DFT results

According to HSE06 (relaxed in HSE06), N_O in amorphous In-Ga-Zn-O (In:Ga:Zn = 3:1:1) (O site originally coordinated by Ga (1.83 Å) and two In (2.07 and 2.20 Å)) (remark: a learned potential made the glass; not checked against measurements, and a related check on crystals missed; one site in one model) has an effective correlation energy U_eff of 0.43 eV. At the HSE06 on r2SCAN+rVV10 geometries level, layered hexagonal (held flat) AlN with Ca on 8.33% of the cation sites and Ta on 4.17% of the cation sites (stress-free, one quasi-random Al42Ca4Ta2N48 cell) (remark: not checked against measurements) shows an energy relative to the wurtzite phase of 184.8 meV per formula unit. According to r2SCAN, an O vacancy defect (Vac_O) in HfZrO4 in Pc (O site, 2 Hf + 1 Zr neighbours at a mean 2.11 Å, net moment 0 μB at charge +2 and 1 μB at charge +1) has a mass-weighted atomic displacement between the relaxed +2 and +1 charge states of 3.41 amu^½ Å and a max. atomic displacement, +2/+1 of 0.21 angstrom. According to transition-state theory on RPBE//r2SCAN+rVV10, the etch step CH3Cl(g) → CH3 (on 3 Ru) + Cl (on 3 Ru) (CH3Cl breaking its C-Cl bond) on bare Ru(0001) (1.01 nm² cell) (remark: not checked against measurements) has a log10 of the pseudo-first-order rate constant in s⁻¹ per free site, from the gas at 1 Torr and 25 °C of -14.2, a log10 of the pseudo-first-order rate constant in s⁻¹ per free site, from the gas at 1 Torr and 250 °C of -7.3 and a log10 of the pseudo-first-order rate constant in s⁻¹ per free site, from the gas at 1 Torr and 600 °C of -3.5. At the r2SCAN level, an N DB with two Si back bonds near the Si3N4/Al0.25Ga0.75N interfaces on the polar faces (5.5 Å into the amorphous Si3N4 from interface 1, the metal face, (0001), of Al0.25Ga0.75N against Si3N4, total charge 0, reaction: N• + H2 → N-H + H) (remark: one path at one site in one model; the released atom ends up bonded, not free; not checked against measurements) shows a reverse activation energy of 1.08 eV. According to r2SCAN, a vacancy of O next to a vacancy of Y in cubic Y2O3 in Ia-3 (charge -1, on the Y site with 6 O at 2.25 to 2.33 Å) (remark: such values missed their lab check, which had only other elements) has an Y 3d XPS binding energy shift from the pristine host (initial-state approximation, one atom 4.3 Å away from the defect center) of -0.57 eV and an Y 3d XPS binding energy shift from the pristine host (initial-state approximation, one atom 4.4 Å away from the defect center) of -0.75 eV. According to r2SCAN, Cu incorporated on the Si sublattice (Cu_Si) in alpha-quartz SiO2 (lowest-energy structure taken separately for each charge) (remark: the supercell may bias an open shell's anisotropy; not checked against measurements) has a minimum eigenvalue of the elastic dipole tensor P(q = -1), electron chemical potential at the VBM (positive for a defect that expands the host) of 0.1 eV, a P_2 (principal elastic dipole components ordered P_1 ≤ P_2 ≤ P_3, positive = expansive), q = -1, E_F = E_VBM of 1.1 eV and a largest principal value of the elastic dipole tensor in charge state -1 with the Fermi level at the VBM (positive for lattice expansion) of 4.2 eV. According to rev-vdW-DF2//r2SCAN+rVV10, the reaction [C2H2N3]* + Ru(tmm)(CO)3 → [C2H2N3]Ru(tmm)(CO)2* + CO (Ru(tmm)(CO)3 = tricarbonyl(trimethylenemethane)ruthenium) at a full inhibitor layer of 1,2,4-triazole (bound by triazole → C2H2N3* + ½ H2; 5.6 per nm²) on bare TiN(100) slab (1.78 nm² periodic slab model) (remark: not checked against measurements; its electronic state is in doubt) has an apparent activation energy relative to the separated reactants of 0.69 eV and an activation energy from the adsorbed state of 1.24 eV. According to ωB97M-V//ωB97X-D3(BJ), the gas-phase dissociative ionization e⁻ + InBr3(NHMe2) → InBr3 + HNMe2⁺ + 2 e⁻ (remark: not checked against measurements) has a 0 K thermochemical limit for the reaction of 9.63 eV. According to ωB97M-V/SMD//B3LYP-D4 with 12 explicit outer waters and a learned potential's vibrations, the aqueous conversion of [Zr(C2H3O2)(OH)3(H2O)2] (octahedral, singlet, ligand bound by 1 carboxyl O) to [Zr(C2H3O2)(OH)3(H2O)2] (pentagonal bipyramidal, singlet, ligand bound by 2 carboxyl O) (ligand, in any protonation state: acetate) (remark: not checked against measurements; unsure by about 10 kJ/mol) has a ΔG°(25 °C) of 14.0 kJ/mol. At the B2GP-PLYP-D3(BJ)//ωB97X-D3(BJ) level, gaseous MoFCl3⁻ (quartet, anion of: trichlorofluoromolybdenum) (remark: the doublet is spin-contaminated, so the true gap may differ much) shows a ΔE_elec (doublet − quartet) of 0.50 eV. According to r2SCAN with semicore states, an O atom (bonded to 2 In, 1 Ga and 1 Zn at 1.92 to 2.38 Å) in amorphous In-Ga-Zn oxide (In:Ga:Zn = 1:1:2) (defect-free, quenched sample 3) (remark: such values missed their lab check; a learned potential made the glass) has a C_Q (e²qQ/h) of ¹⁷O of 2.15 MHz. According to r2SCAN+rVV10, rutile TiO2 with 1 Ti replaced by Al and 1 by Ta in a supercell of 8 formula units (fully strained (110) epilayer on RuO2, lowest-energy configuration sampled, SG Cm) (remark: not checked against measurements; for one orientation of the dopants) has an effective coordination number of Al of 6, a largest aluminum shift from the ideal position of 0.04 angstrom, an average length of the bonds to tantalum of 1.983 angstrom, a shortest Ta bond length of 1.915 angstrom, an effective coordination number of Ta of 5.9 and a largest tantalum shift from the ideal position of 0.07 angstrom. According to HISS, a near-interface Si DB (three Si back bonds) with extra H in Si2N2O/Si(001) (1.0 Å from interface 2 on the Si side) (remark: one site in one model; a lower structure may be missing; the same calculation in HSE06 missed its lab check) has a passivation energy E_pass vs. molecular H2 (E_F = E_v + E_g/2 of Si, exothermic if negative) of -1.10 eV. At the RPBE//rev-vdW-DF2 level, the elementary step CH3C(CH)O* + * → CH3CCH* + O* on CoSi2(111) with Si termination (remark: not checked against measurements) shows a reaction energy E_rxn, non-interacting separate adsorbates of 0.32 eV. According to HSE06 on r2SCAN geometries, an O atom (bonded to 2 Ga and 1 Zn; to 1 In and 2 Ga without the defect; 1.88 Å from the defect) at interstitial H (charge -1; as a hydroxyl; nearest metals Zn at 2.2 Å, In at 2.5 Å, In at 2.7 Å, Ga at 3.3 Å and Ga at 3.3 Å) in amorphous In-Ga-Zn oxide (In:Ga:Zn = 3:1:2) (remark: such values missed their lab check; a learned potential made the glass; the structure isn't a minimum in HSE06; it may ionize in a larger cell; metals trap two of the electrons, and in HSE06 such forms are almost never as stable as charge +1; includes a lasting rearrangement of the glass) has a C_Q (e²qQ/h) of ¹⁷O of 4.34 MHz. According to harmonic transition-state theory on r2SCAN+rVV10//rev-vdW-DF2, dissociation of adsorbed SiFI3 into SiI3* and F* on Si-terminated t-MoSi2(112) (tetragonal) (remark: the same calculation in rev-vdW-DF2 missed its lab check on barriers; an adsorbate has partly split; the path may rise further; a lower path, on which other bonds change too, may exist; the barrier may be far too high, as the path may not begin at the reactant's lowest pose; only an estimate, as no saddle converged) has a log₁₀ of the forward rate constant k_f (s⁻¹) at 200 °C of -9.0, a log₁₀ of the forward rate constant k_f (s⁻¹) at 300 °C of -5.5 and a log₁₀ of the forward rate constant k_f (s⁻¹) at 400 °C of -3.0. At the ωB97M-V//ωB97X-D3(BJ) level, the gas-phase dissociative electron attachment e⁻ + ZrCpF2 → ZrCpF + F⁻ (remark: not checked against measurements) shows a 0 K thermochemical limit for the reaction of 3.42 eV. According to PBE0-D3(BJ), gaseous AlMeCl2(OMe2) has a permanent electric dipole moment of 5.83 D, a HOMO energy, E_HOMO of -8.01 eV, a theoretical ΔE_HOMO-LUMO of 7.49 eV, a vibrational zero-point energy of 319.9 kJ/mol, a S° at T = 298 K of 441 J/(mol K) and a harmonic vibrational frequency of the most intense IR band of 517 1/cm. According to r2SCAN-D4//ωB97X-D3(BJ), the gas-phase dissociative ionization e⁻ + MoCpMe → MoMe + Cp⁺ + 2 e⁻ (remark: not checked against measurements) has a 0 K thermochemical limit for the reaction of 11.17 eV. According to r2SCAN+rVV10, diamond(100)(2×1) + 1.0 O/nm², adsorbed on the bare symmetric-dimer surface (in-plane supercell area: 1.01 nm2) (remark: r2SCAN+rVV10's magnetism here may be an artefact; this method missed its lab check on level shifts) has a vacuum-referenced valence-band maximum (VBM) of the slab of -6.10 eV and an E_LUMO − E_vac of the slab of -4.21 eV. At the DLPNO-CCSD(T)/CBS//B3LYP-D4 plus ωB97M-V/SMD solvation level, the aqueous-phase reaction of HCl with Si(OH)3-SiH3 (Si cluster model) that breaks the Si-Si bond (explicit solvation by 3 extra waters, 1 molar etchant in preassociated form, direct channel, not via an adduct) (remark: this method missed its lab check) shows an overall free-energy barrier ΔG‡ (25 °C, largest climb from the reactants or any earlier minimum) of 129.8 kJ/mol and a log10 of the per-bond transition state theory rate in s⁻¹ at 25 °C with 1 M preformed etchant complex of -9.9. At the r2SCAN level, wurtzite GaN with Sc on 33.3% of the cation sites ((0001) film at 0% biaxial strain, one quasi-random Ga32Sc16N48 cell, lowest unconstrained path found for polarization reversal in 48 formula units) (remark: not checked against measurements) shows a ferroelectric switching energy barrier of 83.4 meV per formula unit. According to transition-state theory on rev-vdW-DF2//r2SCAN+rVV10, the reaction SiHCl3(g) → SiCl3* + H* (dissociative adsorption) at neighbouring atoms of two dimers in one row (bare Si and bare Si) on clean Si(001)-2×1 (2.36 nm² cell) (remark: r2SCAN+rVV10 missed its lab check on barriers; the path was followed in a higher electronic state) has a lg(r/s⁻¹) per free surface site, gas → TS, 1 Torr, 400 °C of 2.3, a lg(r/s⁻¹) per free surface site, gas → TS, 1 Torr, 600 °C of 2.2, a lg(r/s⁻¹) per free surface site, gas → TS, 1 Torr, 800 °C of 2.1, a lg(r/s⁻¹) per free surface site, gas → TS, 1 Torr, 1000 °C of 2.1, a base-10 logarithm of the rate constant (s⁻¹) at 400 °C, with the adsorbed state as the initial state of 10.8 and a base-10 logarithm of the rate constant (s⁻¹) at 600 °C, with the adsorbed state as the initial state of 11.2.